Computed values

Mn<sub>10</sub>ZrSi<sub>2</sub> [P2<sub>1</sub>, #4] / DFT (r2SCAN) / d<sub>NN</sub>(Mn–Si) 2.39 Å / nearest-neighbour Mn–Mn distance 2.44 Å / d<sub>NN</sub>(Zr–Mn) 2.90 Å
In<sub>12</sub>Ag<sub>7</sub>Ba<sub>2</sub> [P-6, #174] / DFT (r2SCAN) / d<sub>NN</sub>(Ag–In) 2.81 Å / d<sub>NN</sub>(Ba–Ag) 3.57 Å / d<sub>NN</sub>(Ba–In) 3.67 Å
Ba6NiAg [P-31c] / DFT (r2SCAN) / d<sub>NN</sub>(Ba–Ni) 3.12 Å / d<sub>NN</sub>(Ba–Ag) 3.37 Å
Al<sub>2</sub>FeMn [P4/mmm, #123] / DFT (r2SCAN) / d<sub>NN</sub>(Fe–Al) 2.65 Å / d<sub>NN</sub>(Mn–Al) 2.65 Å
SnAuBiTe<sub>3</sub> [P2<sub>1</sub>/m, #11] / r2SCAN+rVV10 / d<sub>NN</sub>(Au–Te) 2.77 Å / d<sub>NN</sub>(Bi–Te) 3.02 Å / d<sub>NN</sub>(Au–Sn) 3.10 Å
In<sub>8</sub>PdMg<sub>2</sub> [P4/mmm, #123] / DFT (r2SCAN) / d<sub>NN</sub>(Pd–In) 2.79 Å / nearest-neighbour In–In distance 3.17 Å / d<sub>NN</sub>(Mg–In) 3.23 Å
Ra2PaF11 [Ibam] / DFT (r2SCAN) / nearest-neighbour F–F distance 1.68 Å / d<sub>NN</sub>(Pa–F) 2.19 Å / d<sub>NN</sub>(Ra–F) 2.64 Å
Ga<sub>2</sub>NiLa<sub>6</sub> [P-62m, #189] / DFT (r2SCAN) / d<sub>NN</sub>(La–Ni) 2.86 Å / d<sub>NN</sub>(La–Ga) 3.28 Å
Tl3IBr2 [P-3m1] / r2SCAN+rVV10 / d<sub>NN</sub>(Tl–Br) 3.30 Å / d<sub>NN</sub>(Tl–I) 3.47 Å
Sc<sub>3</sub>TlCs<sub>2</sub>F<sub>12</sub> [R-3m, #166] / DFT (r2SCAN) / d<sub>NN</sub>(Sc–F) 1.96 Å / d<sub>NN</sub>(Tl–F) 2.80 Å / d<sub>NN</sub>(Cs–F) 2.94 Å
MnSe [P4/nmm, #129] / r2SCAN+rVV10 / d<sub>NN</sub>(Mn–Se) 2.53 Å
WYSrKO<sub>6</sub> [F-43m, #216] / DFT (r2SCAN) / d<sub>NN</sub>(W–O) 1.92 Å / d<sub>NN</sub>(Y–O) 2.22 Å / d<sub>NN</sub>(K–O) 2.93 Å / d<sub>NN</sub>(Sr–O) 2.93 Å
Cu<sub>5</sub>Pt<sub>4</sub>Ni<sub>4</sub> [I4/m, #87] / DFT (r2SCAN) / nearest-neighbour Ni–Ni distance 2.45 Å / d<sub>NN</sub>(Ni–Pt) 2.56 Å / d<sub>NN</sub>(Ni–Cu) 2.57 Å / d<sub>NN</sub>(Pt–Cu) 2.57 Å
Ba3Th2UN6 [C2/m] / DFT (r2SCAN) / d<sub>NN</sub>(U–N) 2.31 Å / d<sub>NN</sub>(Th–N) 2.50 Å / d<sub>NN</sub>(Ba–N) 2.89 Å
Ru<sub>2</sub>BaKO<sub>8</sub> [C2/m, #12] / DFT (r2SCAN) / d<sub>NN</sub>(Ru–O) 1.74 Å / d<sub>NN</sub>(Ba–O) 2.68 Å / d<sub>NN</sub>(K–O) 2.80 Å
Co<sub>2</sub>LaBC [Cmcm, #63] / DFT (r2SCAN) / d<sub>NN</sub>(Co–C) 1.78 Å / d<sub>NN</sub>(Co–B) 2.21 Å / d<sub>NN</sub>(La–C) 2.60 Å
TiSrSb<sub>2</sub> [R-3m, #166] / r2SCAN+rVV10 / d<sub>NN</sub>(Ti–Sb) 2.83 Å / d<sub>NN</sub>(Sr–Sb) 3.28 Å
CuAg<sub>3</sub>S<sub>2</sub> [I4<sub>1</sub>/a, #88] / DFT (r2SCAN) / d<sub>NN</sub>(Cu–S) 2.16 Å / d<sub>NN</sub>(Ag–S) 2.44 Å
CoLa<sub>5</sub>Sb<sub>2</sub> [Pbam, #55] / r2SCAN+rVV10 / d<sub>NN</sub>(La–Co) 2.49 Å / d<sub>NN</sub>(La–Sb) 3.33 Å
ScCuAu4Zn2 [R-3m] / DFT (r2SCAN) / d<sub>NN</sub>(Cu–Au) 2.56 Å / d<sub>NN</sub>(Au–Zn) 2.70 Å / d<sub>NN</sub>(Sc–Au) 2.83 Å
PtSr<sub>2</sub>Ba<sub>2</sub> [C2/m, #12] / r2SCAN+rVV10 / d<sub>NN</sub>(Sr–Pt) 2.98 Å / d<sub>NN</sub>(Ba–Pt) 3.03 Å
MgPb<sub>2</sub>Cs<sub>3</sub>Br<sub>9</sub> [P-3m1, #164] / r2SCAN+rVV10 / d<sub>NN</sub>(Mg–Br) 2.65 Å / d<sub>NN</sub>(Pb–Br) 2.93 Å / d<sub>NN</sub>(Cs–Br) 4.01 Å
MnDyB<sub>4</sub> [Pbam, #55] / DFT (r2SCAN) / nearest-neighbour B–B distance 1.71 Å / d<sub>NN</sub>(Mn–B) 2.23 Å / d<sub>NN</sub>(Dy–B) 2.59 Å
GaY<sub>2</sub>Si<sub>2</sub> [P4/mbm, #127] / DFT (r2SCAN) / nearest-neighbour Si–Si distance 2.35 Å / d<sub>NN</sub>(Ga–Si) 2.78 Å / d<sub>NN</sub>(Y–Si) 2.90 Å